Calculated properties

At the HSE06 on r²SCAN geometries level, an O atom (bonded to 2 In, 1 Ga and 1 Zn; 3.13 Å from the defect) at an O vacancy holding one H (charge +1; as H on metal; the missing O was bonded to 2 In and 1 Zn; nearest metals In at 1.9 Å, In at 2.0 Å, In at 3.2 Å, Zn at 3.4 Å and In at 3.4 Å) in InGaZnO$_4$ (amorphous, low density, 5.53 g/cm³) (remark: such values missed their lab check; a learned potential made the glass; includes a lasting rearrangement of the glass) shows a ¹⁷O quadrupolar coupling constant C_Q of -2.91 MHz.